compound  symmetry  case  method  remark  Eb(solute–vacancy), with Eb > 0 for attraction [eV]
cubic RhAl  Pm-3m  K diffusion by exchange with a vacancy, substitutional on the Rh site, paired with V_Rh  RPBE on r2SCAN geometries  not checked against measurements; may not be converged with the cell's size  0.21